Simulation summary

Formula  System  Method  Remark  Result
Ru at the coincidence interface of Cu(111) with Ru(0001)  0.72 nm² of interface per solute atom, supercell with 13:12 surface cells, rotation angle 16.1°, in-plane strains in Ru of -2.7% and -2.7%  PBEsol  the same calculation in r2SCAN missed its lab check; an idealized interface, with no sites tried inside the Ru; the conductor would break within itself first  change in Griffith work of interfacial separation per solute atom (Rice-Wang, negative if embrittling), solute on the copper fracture surface 0.55 eV
H at the Rh(111)/β-Si$_{3}$N$_{4}$(0001) coincidence interface  Γ = 1/1.56 atoms/nm², 25:3 interface supercell, twisted by 30°, Si$_{3}$N$_{4}$ lattice strained 2% and 2%  r2SCAN  this method missed its lab check; an idealized interface, with no sites tried inside the Si3N4; the host has moments that may be an artifact  change in Griffith work of interfacial separation per solute atom (Rice-Wang, negative if embrittling), solute on the rhodium fracture surface -0.12 eV; ΔW$_{sep}$ (solute on the Rh fracture surface) -0.01 J/m^2
Au at the Σ9 (221)[1-10] symmetric tilt grain boundary in fcc Cu  one solute atom per 0.77 nm²  PBEsol  only its sign in r2SCAN was checked against measurements  Rice-Wang ΔW$_{sep}$ per solute, no solute migration to a better surface site after cleavage (< 0 embrittling) -0.29 eV
interfacial Zn in the Ru(0001)/N-TiN(111) coincidence interface (N-terminated TiN)  Γ = 1/1.01 atoms/nm², 16:13 interface supercell, twisted by 13.9°, TiN lattice strained 0.3% and 0.3%  RPBE  the same calculation in r2SCAN missed its lab check; an idealized interface, with no sites tried inside the TiN  change in Griffith work of interfacial separation per solute atom (Rice-Wang, negative if embrittling), solute on the ruthenium fracture surface -0.36 eV
Ti substituting for Ru at the Σ3 (112)[1-10] symmetric tilt grain boundary in CsCl-type RuAl  one solute atom per 0.87 nm²  PBEsol  not checked against measurements  ΔW$_{sep}$ per solute atom (Rice-Wang), solute at the most stable site of either fracture surface, negative for embrittlement -1.65 eV
Nb at the symmetric [1$\bar{2}$10] tilt grain boundary with (10$\bar{1}$2) boundary plane in hcp Ru  one impurity atom per 0.69 nm²  RPBE  only its sign in r2SCAN was checked against measurements  ΔW$_{sep}$ per solute atom (Rice-Wang), solute at the most stable site of either fracture surface, negative for embrittlement 0.09 eV
Al at the Ir/TiN coincidence phase boundary with (111) planes facing each other and N-terminated TiN  Γ = 1/1.02 atoms/nm², 16:13 interface supercell, twisted by 13.9°, TiN lattice strained 0.8% and 0.8%  r2SCAN  this method missed its lab check; an idealized interface, with no sites tried inside the TiN  change in Griffith work of interfacial separation per solute atom (Rice-Wang, negative if embrittling), solute on the iridium fracture surface 0.19 eV; ΔW$_{sep}$ (solute on the Ir fracture surface) 0.03 J/m^2
Co at the fcc Ir Σ5 (310)[001] symmetric tilt GB  one impurity atom per 0.94 nm²  PBEsol  only its sign in r2SCAN was checked against measurements  Rice-Wang ΔW$_{sep}$ per solute, no solute migration to a better surface site after cleavage (< 0 embrittling) 0.36 eV
C solute at the Σ19 (116)/[1$\bar{1}$0] symmetrical tilt grain boundary of bcc Mo  one impurity atom per 0.61 nm²  PBEsol  only its sign in r2SCAN was checked against measurements  Rice-Wang ΔW$_{sep}$ per solute, no solute migration to a better surface site after cleavage (< 0 embrittling) 0.19 eV
interstitial C at the coincidence interface of Al-terminated θ-CuAl2(001) with O-terminated α-quartz SiO2(0001)  Γ = 1/1.08 atoms/nm², 3:5 interface supercell, twisted by 15°, SiO$_{2}$ lattice strained 3.5% and -0.4%  r2SCAN  this method missed its lab check; an idealized interface, with no sites tried inside the SiO2; the partner has distorted; the conductor would break within itself first; the fracture surfaces are metastable; the bare oxygen-rich face may have a lower form  Rice-Wang change in work of separation per solute atom, solute on the CuAl$_{2}$ fracture surface (negative if embrittling) 0.89 eV; ΔW$_{sep}$ (solute on the CuAl$_{2}$ fracture surface) 0.13 J/m^2
Si substituting for Ru at the coincidence interface of RuAl(110) with N-terminated TiN(111)  Γ = 1/1.64 atoms/nm², 13:21 interface supercell, twisted by 11.3°, TiN lattice strained 1.7% and -1.2%  PBEsol  the same calculation in r2SCAN missed its lab check; an idealized interface, with no sites tried inside the TiN  Rice-Wang change in work of separation per solute atom, solute on the RuAl fracture surface (negative if embrittling) -0.18 eV
Cu replacing Si at the Σ11 (113)[1$\bar{1}$0] STGB in fluorite-structure CoSi$_{2}$  one impurity atom per 0.94 nm²  PBEsol  not checked against measurements; the fracture surfaces are metastable  Rice-Wang ΔW$_{sep}$ per solute, no solute migration to a better surface site after cleavage (< 0 embrittling) 0.81 eV
Co at the Cu/TiN coincidence phase boundary with (111) planes facing each other and N-terminated TiN  Γ = 1/0.66 atoms/nm², 4:3 interface supercell, twisted by 30°, TiN lattice strained -2.4% and -2.4%  r2SCAN  this method missed its lab check; an idealized interface, with no sites tried inside the TiN  change in Griffith work of interfacial separation per solute atom (Rice-Wang, negative if embrittling), solute on the copper fracture surface 0.30 eV; ΔW$_{sep}$ (solute on the Cu fracture surface) 0.07 J/m^2
Σ3 (112)[1$\bar{1}$0] symmetric tilt CSL boundary in CsCl-type NiAl with Ni substituted by Ru  one impurity atom per 0.80 nm²  PBEsol  not checked against measurements  Rice-Wang ΔW$_{sep}$ per solute, no solute migration to a better surface site after cleavage (< 0 embrittling) 0.65 eV
Mo solute atom at the Σ9 (114) symmetric tilt grain boundary about the [1$\bar{1}$0] axis in body-centred cubic W  one impurity atom per 0.85 nm²  PBEsol  only its sign in r2SCAN was checked against measurements  Rice-Wang ΔW$_{sep}$ per solute, no solute migration to a better surface site after cleavage (< 0 embrittling) -0.09 eV
Cl at the coincidence interface of Ir(111) with Ta-terminated WC-type TaN(0001)  one solute atom per 1.02 nm², matched at 16:13 surface cells, rotated by 13.9°, TaN strained by 2.7% and 2.7%  r2SCAN  this method missed its lab check; an idealized interface, with no sites tried inside the TaN; the host has moments that may be an artifact; the conductor would break within itself first  change in Griffith work of interfacial separation per solute atom (Rice-Wang, negative if embrittling), solute on the iridium fracture surface -4.99 eV; ΔW$_{sep}$ (solute on the Ir fracture surface) -0.78 J/m^2
Al$_{3}$Sc(111)/O-terminated α-quartz SiO$_{2}$(0001) coincidence interface with Cu substituted on Sc sites  Γ = 1/0.87 atoms/nm², 3:4 interface supercell, twisted by 30°, SiO$_{2}$ lattice strained 1.7% and 1.7%  PBEsol  the same calculation in r2SCAN missed its lab check; an idealized interface, with no sites tried inside the SiO2; the partner has distorted; a lower structure may exist; the conductor would break within itself first; the fracture surfaces are metastable; the bare oxygen-rich face may have a lower form  Rice-Wang change in work of separation per solute atom, solute on the Al$_{3}$Sc fracture surface (negative if embrittling) -0.87 eV
interstitial hydrogen at the coincidence boundary between IrAl(110) and the Ta-terminated (0001) surface of WC-type TaN  Γ = 1/1.14 atoms/nm², 9:16 interface supercell, twisted by 5.9°, TaN lattice strained -0.4% and -4.2%  r2SCAN  this method missed its lab check; an idealized interface, with no sites tried inside the TaN; the host has moments that may be an artifact; the conductor would break within itself first  Rice-Wang change in work of separation per solute atom, solute on the TaN fracture surface (negative if embrittling) -1.52 eV; ΔW$_{sep}$ (solute on the TaN fracture surface) -0.21 J/m^2
Cl substituting for Al at the Σ5 (310)[001] symmetric tilt grain boundary in CsCl-type RhAl  one solute atom per 0.84 nm²  RPBE  not checked against measurements  ΔW$_{sep}$ per solute atom (Rice-Wang), solute at the most stable site of either fracture surface, negative for embrittlement -3.42 eV
Zr at the coincidence interface of Mo(001) with TiN(001)  one solute atom per 0.79 nm², matched at 8:9 surface cells, rotated by 45°, TiN strained by -0.7% and -0.7%  PBEsol  the same calculation in r2SCAN missed its lab check; an idealized interface, with no sites tried inside the TiN  Rice-Wang change in work of separation per solute atom, solute on the TiN fracture surface (negative if embrittling) 4.45 eV
Al solute at the Σ3 (111)[1$\bar{1}$0] STGB in fcc Rh  one impurity atom per 0.75 nm²  RPBE  only its sign in r2SCAN was checked against measurements  ΔW$_{sep}$ per solute atom (Rice-Wang), solute at the most stable site of either fracture surface, negative for embrittlement -0.20 eV
S substituting for Ni at the metastable form of the coincidence interface of NiAl(110) with N-terminated wurtzite AlN(000-1)  Γ = 1/0.93 atoms/nm², 8:11 interface supercell, twisted by 12.4°, AlN lattice strained 3.7% and -2.7%  RPBE  the same calculation in r2SCAN missed its lab check; an idealized interface, with no sites tried inside the AlN; the clean interface may be only metastable; a lower, rearranged form isn't counted; the conductor would break within itself first; the fracture surfaces are metastable  Rice-Wang change in work of separation per solute atom, solute on the NiAl fracture surface (negative if embrittling) -1.62 eV
interstitial H at the Σ5 (310)[001] symmetric tilt grain boundary in fluorite NiSi$_{2}$  one impurity atom per 0.92 nm²  PBEsol  not checked against measurements; the fracture surfaces are metastable; the cut leaves faces that lie above the crystal's plain ones  ΔW$_{sep}$ per solute atom (Rice-Wang), solute at the most stable site of either fracture surface, negative for embrittlement -0.73 eV
Si substituting for Al at the coincidence interface of NiAl(110) with Ta-terminated WC-type TaN(0001)  Γ = 1/1.51 atoms/nm², 13:20 interface supercell, twisted by 16.1°, TaN lattice strained 1.5% and -0.6%  RPBE  the same calculation in r2SCAN missed its lab check; an idealized interface, with no sites tried inside the TaN; the conductor would break within itself first  Rice-Wang change in work of separation per solute atom, solute on the NiAl fracture surface (negative if embrittling) 0.43 eV
B at the coincidence interface of Mo(110) with bcc Ta(110)  one solute atom per 0.63 nm², matched at 9:8 surface cells, rotated by 19.5°, Ta strained by 1.1% and 1.1%  r2SCAN  this method missed its lab check; an idealized interface, with no sites tried inside the Ta; an atom of the conductor has entered the other material  change in Griffith work of interfacial separation per solute atom (Rice-Wang, negative if embrittling), solute on the molybdenum fracture surface -0.67 eV; ΔW$_{sep}$ (solute on the Mo fracture surface) -0.17 J/m^2
Ti at the Ru(0001)/O-terminated α-quartz SiO$_{2}$(0001) coincidence interface  Γ = 1/0.82 atoms/nm², 13:4 interface supercell, twisted by 13.9°, SiO$_{2}$ lattice strained -0.9% and -0.9%  PBEsol  the same calculation in r2SCAN missed its lab check; an idealized interface, with no sites tried inside the SiO2; a lower, rearranged form isn't counted; the fracture surfaces are metastable; the bare oxygen-rich face may have a lower form  change in Griffith work of interfacial separation per solute atom (Rice-Wang, negative if embrittling), solute on the ruthenium fracture surface 1.93 eV
interstitial C at the coincidence interface of Al3Sc(111) with two sheets of graphene  one solute atom per 0.87 nm², matched at 3:16 surface cells, rotated by 30°, graphene strained by 1.8% and 1.8%  RPBE+D4  the same calculation in r2SCAN missed its lab check; an idealized interface, with no sites tried inside the graphene  change in ideal cleavage energy per impurity atom with the impurity staying on graphene (Rice–Wang, negative if weakening) 5.89 eV
interstitial H at the Σ3 (112)[1-10] symmetric tilt grain boundary in CsCl-type IrAl  one solute atom per 0.88 nm²  PBEsol  not checked against measurements  ΔW$_{sep}$ per solute atom (Rice-Wang), solute at the most stable site of either fracture surface, negative for embrittlement -1.27 eV
Pt at the Cu(111)/β-Si$_{3}$N$_{4}$(0001) coincidence interface  Γ = 1/0.50 atoms/nm², 9:1 interface supercell, twisted by 0°, Si$_{3}$N$_{4}$ lattice strained -0.3% and -0.3%  PBEsol  the same calculation in r2SCAN missed its lab check; an idealized interface, with no sites tried inside the Si3N4; the conductor would break within itself first; the fracture surfaces are metastable; includes a transfer of charge that parted faces wouldn't have  Rice-Wang change in work of separation per solute atom, solute on the Si$_{3}$N$_{4}$ fracture surface (negative if embrittling) 0.97 eV
H at the coincidence interface of Cu(111) with Al-terminated wurtzite AlN(0001)  one solute atom per 0.72 nm², matched at 13:9 surface cells, rotated by 13.9°, AlN strained by -2.2% and -2.2%  r2SCAN  this method missed its lab check; an idealized interface, with no sites tried inside the AlN; the conductor would break within itself first; includes a transfer of charge that parted faces wouldn't have  Rice-Wang change in work of separation per solute atom, solute on the AlN fracture surface (negative if embrittling) -1.05 eV; ΔW$_{sep}$ (solute on the AlN fracture surface) -0.23 J/m^2
Ta at the coincidence interface of Mo(110) with β-Si3N4(0001)  one solute atom per 1.05 nm², matched at 15:2 surface cells, rotated by 19.5°, Si3N4 strained by 3.6% and 1.5%  RPBE  the same calculation in r2SCAN missed its lab check; an idealized interface, with no sites tried inside the Si3N4; includes a transfer of charge that parted faces wouldn't have  Rice-Wang change in work of separation per solute atom, solute on the Si$_{3}$N$_{4}$ fracture surface (negative if embrittling) 0.80 eV
B in an interstice of the coincidence-type interphase boundary between (110)-oriented tetragonal MoSi$_{2}$ and (0001)-oriented, Ta-terminated WC-type TaN  Γ = 1/0.71 atoms/nm², 4:9 interface supercell, twisted by 0.1°, TaN lattice strained 2.8% and 2.5%  PBEsol  the same calculation in r2SCAN missed its lab check; an idealized interface, with no sites tried inside the TaN; the conductor would break within itself first  Rice-Wang change in work of separation per solute atom, solute on the MoSi$_{2}$ fracture surface (negative if embrittling) 0.45 eV